Simulation summary

We ran r2SCAN+rVV10 on ZnO, layered hexagonal, buckling suppressed by constraint, cation-site dopants Na (25%) and Ga (25%) (stress-free, one quasi-random Zn24Na12Ga12O48 cell) (remark: not checked against measurements) and found that its a-axis lattice parameter is 3.513 angstrom and its unit-cell dimension along the c axis is 4.351 angstrom.
We ran r2SCAN meta-GGA on hexagonal LiB (P6₃/mmc) (remark: the lattice has imaginary phonons at 295 K in one or more functionals) and found that its a-axis length is 4.0231 angstrom and its length of lattice vector c is 3.0998 angstrom.